DFT results

| Crystal | Symmetry | Functional | E_f [eV/atom] |
|---|---|---|---|
| Ag2SrO2 | P-3m1 | r²SCAN | -1.19 |
| BiIn4S3 | I4/mmm | RPA@r2SCAN | -0.43 |